Within DFT-PBEsol, CdNiSe$_2$ (space group R3m, rhombohedral) is found to have a magnetization M of 0.21 μB per atom.
Within DFT-PBE, a (10-10)-oriented Co$_2$Rh surface (space group P-3m1, trigonal) (11.3 Å film) is found to have a magnetization M of 1.39 μB per atom.
a (100)-oriented CuNi$_2$ surface (space group I4/mmm, tetragonal) (4.9 Å film) was studied in DFT-PBEsol, where its magnetization M equals 0.37 μB per atom.
CInMn$_3$ (space group Pm-3m, cubic) was studied in WC, where its magnetization M equals 0.84 μB per atom.
Within RPBE, the (001) surface of CoCu (space group P2/m) (6.1 Å film) is found to have a magnetization M of 0.83 μB per atom.
Within DFT-PBEsol, a (110)-oriented CoMnNi$_2$ surface (space group Pmmm, orthorhombic) (6.1 Å film) (remark: not the ground state; doubtful) is found to have a magnetization M of 1.62 μB per atom.
A (11-20) film of CoPd (about 8 Å thick) was studied in DFT-PBEsol, where its magnetization M equals 1.12 μB per atom.
Within DFT-PBEsol, M′-type neodymium tantalate is found to have a magnetization M of 0.50 μB per atom.